Simulation summary

[r²SCAN+U] TlTiF4 [C2/c]: electron effective mass = 7.90 m_e
[r2SCAN] Ca3SiO4Cl2 [P21/c]: electron effective mass = 0.57 m_e